First-principles data

According to r2SCAN+rVV10, argutite (GeO2) has a CB to CB+1 separation ΔE at the CBM k-point of 4.12 eV, a smallest energy separation to the next band among states near the valence band maximum of 0.73 eV, a minimum eigenvalue of the hole effective-mass tensor of 1.21 m₀, a hole effective mass in the heaviest direction of 1.84 m₀, an abs(E_v↑ − E_v↓) of 0.00 eV and a separation ΔE between the top valence band and the next lower band at the hole band edge of 0.82 eV.
At the r2SCAN+rVV10 level, Ge5O(AsO4)6 (R-3) shows a CB to CB+1 separation ΔE at the CBM k-point of 1.84 eV, a smallest energy separation to the next band among states near the valence band maximum of 0.00 eV, a minimum eigenvalue of the hole effective-mass tensor of 3.76 m₀, a hole effective mass in the heaviest direction of 9.85 m₀, an abs(E_v↑ − E_v↓) of 0.00 eV and a separation ΔE between the top valence band and the next lower band at the hole band edge of 0.00 eV.
At the r2SCAN level, α-quartz SiO2 shows a CB to CB+1 separation ΔE at the CBM k-point of 3.49 eV, a smallest energy separation to the next band among states near the valence band maximum of 0.05 eV, a minimum eigenvalue of the hole effective-mass tensor of 2.42 m₀, a hole effective mass in the heaviest direction of 9.63 m₀, an abs(E_v↑ − E_v↓) of 0.00 eV and a separation ΔE between the top valence band and the next lower band at the hole band edge of 0.44 eV.
According to r2SCAN, tetragonal CaSiO3 perovskite (I4/mcm) has a CB to CB+1 separation ΔE at the CBM k-point of 0.77 eV, a smallest energy separation to the next band among states near the valence band maximum of 0.00 eV, a minimum eigenvalue of the hole effective-mass tensor of 0.77 m₀, a hole effective mass in the heaviest direction of 2.12 m₀, an abs(E_v↑ − E_v↓) of 0.00 eV and a separation ΔE between the top valence band and the next lower band at the hole band edge of 0.00 eV.
According to r2SCAN+rVV10, trigonal ordered Cs1.5K0.5TeO3 (P-3) has a CB to CB+1 separation ΔE at the CBM k-point of 1.01 eV, a smallest energy separation to the next band among states near the valence band maximum of 0.06 eV, a minimum eigenvalue of the hole effective-mass tensor of 1.42 m₀, a hole effective mass in the heaviest direction of 4.11 m₀, an abs(E_v↑ − E_v↓) of 0.00 eV and a separation ΔE between the top valence band and the next lower band at the hole band edge of 0.29 eV.
At the r2SCAN+rVV10 level, orthorhombic Gd3NbO7 (Cmcm) shows a CB to CB+1 separation ΔE at the CBM k-point of 0.04 eV, a smallest energy separation to the next band among states near the valence band maximum of 0.05 eV, a minimum eigenvalue of the hole effective-mass tensor of 1.18 m₀, a hole effective mass in the heaviest direction of 3.97 m₀, an abs(E_v↑ − E_v↓) of 0.00 eV and a separation ΔE between the top valence band and the next lower band at the hole band edge of 0.08 eV.
According to r2SCAN+rVV10, orthorhombic GaVI2Br (Pnma) has a CB to CB+1 separation ΔE at the CBM k-point of 0.01 eV, a smallest energy separation to the next band among states near the valence band maximum of 0.00 eV, a minimum eigenvalue of the hole effective-mass tensor of 2.41 m₀, a hole effective mass in the heaviest direction of 21.96 m₀, an abs(E_v↑ − E_v↓) of 0.00 eV and a separation ΔE between the top valence band and the next lower band at the hole band edge of 0.03 eV.
According to r2SCAN+rVV10, TlSc3(BO3)4 (R32) has a CB to CB+1 separation ΔE at the CBM k-point of 3.78 eV, a smallest energy separation to the next band among states near the valence band maximum of 0.13 eV, a minimum eigenvalue of the hole effective-mass tensor of 4.95 m₀, a hole effective mass in the heaviest direction of 7.03 m₀, an abs(E_v↑ − E_v↓) of 0.00 eV and a separation ΔE between the top valence band and the next lower band at the hole band edge of 0.22 eV.
According to r2SCAN+rVV10, LiSbO3 (R-3) has a CB to CB+1 separation ΔE at the CBM k-point of 3.02 eV, a smallest energy separation to the next band among states near the valence band maximum of 0.00 eV, a minimum eigenvalue of the hole effective-mass tensor of 4.10 m₀, a hole effective mass in the heaviest direction of 6.39 m₀, an abs(E_v↑ − E_v↓) of 0.00 eV and a separation ΔE between the top valence band and the next lower band at the hole band edge of 0.15 eV.
According to r2SCAN+rVV10, tetragonal TlHo3(AsO4)4 (P-4m2) has a CB to CB+1 separation ΔE at the CBM k-point of 2.80 eV, a smallest energy separation to the next band among states near the valence band maximum of 0.00 eV, a minimum eigenvalue of the hole effective-mass tensor of 2.56 m₀, a hole effective mass in the heaviest direction of 6.53 m₀, an abs(E_v↑ − E_v↓) of 0.00 eV and a separation ΔE between the top valence band and the next lower band at the hole band edge of 0.22 eV.
According to r2SCAN+rVV10, tetragonal SrCrF4 (I4/mcm) has a CB to CB+1 separation ΔE at the CBM k-point of 1.44 eV, a smallest energy separation to the next band among states near the valence band maximum of 0.00 eV, a minimum eigenvalue of the hole effective-mass tensor of 18.07 m₀, a hole effective mass in the heaviest direction of 45.38 m₀ and a separation ΔE between the top valence band and the next lower band at the hole band edge of 0.12 eV.
According to r2SCAN+rVV10, orthorhombic GeSi2O6 (Pbcn) has a CB to CB+1 separation ΔE at the CBM k-point of 0.97 eV, a smallest energy separation to the next band among states near the valence band maximum of 0.09 eV, a minimum eigenvalue of the hole effective-mass tensor of 0.61 m₀, a hole effective mass in the heaviest direction of 8.54 m₀, an abs(E_v↑ − E_v↓) of 0.00 eV and a separation ΔE between the top valence band and the next lower band at the hole band edge of 0.16 eV.
According to r2SCAN+rVV10, monoclinic RbNaTeO3 (P2_1/c) has a CB to CB+1 separation ΔE at the CBM k-point of 0.25 eV, a smallest energy separation to the next band among states near the valence band maximum of 0.03 eV, a minimum eigenvalue of the hole effective-mass tensor of 2.01 m₀, a hole effective mass in the heaviest direction of 3.04 m₀, an abs(E_v↑ − E_v↓) of 0.00 eV and a separation ΔE between the top valence band and the next lower band at the hole band edge of 0.34 eV.
According to r2SCAN, monoclinic Na2BeSiSe4 (Pc) has a CB to CB+1 separation ΔE at the CBM k-point of 0.21 eV, a smallest energy separation to the next band among states near the valence band maximum of 0.04 eV, a minimum eigenvalue of the hole effective-mass tensor of 0.53 m₀, a hole effective mass in the heaviest direction of 4.95 m₀, an abs(E_v↑ − E_v↓) of 0.00 eV and a separation ΔE between the top valence band and the next lower band at the hole band edge of 0.13 eV.
According to r2SCAN+rVV10, monoclinic ScTaO4 (P2_1/c) has a CB to CB+1 separation ΔE at the CBM k-point of 0.59 eV, a smallest energy separation to the next band among states near the valence band maximum of 0.26 eV, a minimum eigenvalue of the hole effective-mass tensor of 2.01 m₀, a hole effective mass in the heaviest direction of 2.85 m₀, an abs(E_v↑ − E_v↓) of 0.00 eV and a separation ΔE between the top valence band and the next lower band at the hole band edge of 0.26 eV.
At the r2SCAN level, monoclinic BaSr2As2S6 (Cc) shows a CB to CB+1 separation ΔE at the CBM k-point of 0.30 eV, a smallest energy separation to the next band among states near the valence band maximum of 0.00 eV, a minimum eigenvalue of the hole effective-mass tensor of 1.61 m₀, a hole effective mass in the heaviest direction of 3.97 m₀, an abs(E_v↑ − E_v↓) of 0.00 eV and a separation ΔE between the top valence band and the next lower band at the hole band edge of 0.17 eV.
At the r2SCAN+rVV10 level, tetragonal Li6MgTe4 (P4_2/nmc) shows a CB to CB+1 separation ΔE at the CBM k-point of 0.01 eV, a smallest energy separation to the next band among states near the valence band maximum of 0.00 eV, a minimum eigenvalue of the hole effective-mass tensor of 0.95 m₀, a hole effective mass in the heaviest direction of 1.03 m₀, an abs(E_v↑ − E_v↓) of 0.00 eV and a separation ΔE between the top valence band and the next lower band at the hole band edge of 0.00 eV.
At the r2SCAN+rVV10 level, monoclinic Cs2Rb3Na2Ag8V5O20 (C2) shows a CB to CB+1 separation ΔE at the CBM k-point of 0.23 eV, a smallest energy separation to the next band among states near the valence band maximum of 0.03 eV, a minimum eigenvalue of the hole effective-mass tensor of 1.18 m₀, a hole effective mass in the heaviest direction of 3.31 m₀, an abs(E_v↑ − E_v↓) of 0.00 eV and a separation ΔE between the top valence band and the next lower band at the hole band edge of 0.23 eV.
According to r2SCAN+rVV10, orthorhombic NaCaAsO4 (Cmcm) has a CB to CB+1 separation ΔE at the CBM k-point of 2.40 eV, a smallest energy separation to the next band among states near the valence band maximum of 0.04 eV, a minimum eigenvalue of the hole effective-mass tensor of 1.69 m₀, an abs(E_v↑ − E_v↓) of 0.00 eV and a separation ΔE between the top valence band and the next lower band at the hole band edge of 0.17 eV.
According to r2SCAN+rVV10, monoclinic GaAsO4 (P2_1/c) has a CB to CB+1 separation ΔE at the CBM k-point of 4.10 eV, a smallest energy separation to the next band among states near the valence band maximum of 0.55 eV, a minimum eigenvalue of the hole effective-mass tensor of 1.27 m₀, a hole effective mass in the heaviest direction of 2.09 m₀, an abs(E_v↑ − E_v↓) of 0.00 eV and a separation ΔE between the top valence band and the next lower band at the hole band edge of 0.65 eV.
According to r2SCAN, tetragonal LiZnBeAlS4 (I-4) has a CB to CB+1 separation ΔE at the CBM k-point of 0.33 eV, a smallest energy separation to the next band among states near the valence band maximum of 0.00 eV, a minimum eigenvalue of the hole effective-mass tensor of 1.04 m₀, a hole effective mass in the heaviest direction of 1.08 m₀, an abs(E_v↑ − E_v↓) of 0.00 eV and a separation ΔE between the top valence band and the next lower band at the hole band edge of 0.07 eV.
According to r2SCAN, CaO has a CB to CB+1 separation ΔE at the CBM k-point of 4.64 eV, a smallest energy separation to the next band among states near the valence band maximum of 0.00 eV, a minimum eigenvalue of the hole effective-mass tensor of 1.41 m₀, a hole effective mass in the heaviest direction of 1.41 m₀, an abs(E_v↑ − E_v↓) of 0.00 eV and a separation ΔE between the top valence band and the next lower band at the hole band edge of 0.00 eV.
According to r2SCAN+rVV10, trigonal Ga2AlGe3As3O18 (P321) has a CB to CB+1 separation ΔE at the CBM k-point of 3.14 eV, a smallest energy separation to the next band among states near the valence band maximum of 0.02 eV, a minimum eigenvalue of the hole effective-mass tensor of 0.57 m₀, a hole effective mass in the heaviest direction of 8.30 m₀, an abs(E_v↑ − E_v↓) of 0.00 eV and a separation ΔE between the top valence band and the next lower band at the hole band edge of 0.31 eV.
According to r2SCAN+rVV10, K3Mn2H2Cl5 (Immm) has a CB to CB+1 separation ΔE at the CBM k-point of 0.02 eV, a smallest energy separation to the next band among states near the valence band maximum of 0.00 eV, a minimum eigenvalue of the hole effective-mass tensor of 0.62 m₀, an abs(E_v↑ − E_v↓) of 0.00 eV and a separation ΔE between the top valence band and the next lower band at the hole band edge of 0.04 eV.